DFT results

At the OFR2 level, Bi substituting for Hf (site 1 of 2) in Hf3ZrN4 (space group P63/mmc) (16.7% Bi) shows a density of states within about 0.4 eV of the Fermi level of 0.211 states/eV per atom.
At the HSE06 level, the (11-20) surface plane of rhombohedral Au1 Ba2 Cu1 (space group R3m) (6.8-Å-thick slab) (remark: doubtful: it includes the strain energy of another functional's geometry) shows a surface energy of 0.48 J/m2.
At the PBEsol+U level, ZnSnO3 (space group R-3c) shows a mean electron mass of 0.20 m_e.
According to HSE06, the (100) surface plane of orthorhombic Ba1 F4 H2 O2 Te1 (space group Pmn2_1) (4.1-Å-thick slab) has an electron affinity of 1.21 eV.
At the r2SCAN level, a slab cut parallel to the (010) plane of Hg3 S4 Zn1 (about 8 Å thick, orientation given in the ordered crystal's axes, with selenium in place of the outermost sulfur) shows an electron affinity of 4.43 eV.
At the r2SCAN+rVV10 level, a neutral Co-on-Ga antisite (9-fold site) in Zr3Co2Ga4 (space group P-6) (27-atom cell, from the pure elements) (remark: doubtful: it includes the strain energy of another functional's geometry) shows a defect formation energy of 1.33 eV.
According to HISS, the (11-20) surface plane of rhombohedral As1 I1 Ra2 (space group R-3m) (7.4-Å-thick slab) has an electron affinity of 2.36 eV.
At the LDA level, Ga(Ru)[0] in cubic Ga2 Pd1 Ru1 (space group Fm-3m) (32-atom cell, μi = μi(pure element)) (remark: doubtful: it includes the strain energy of another functional's geometry) shows a defect formation energy of 1.23 eV.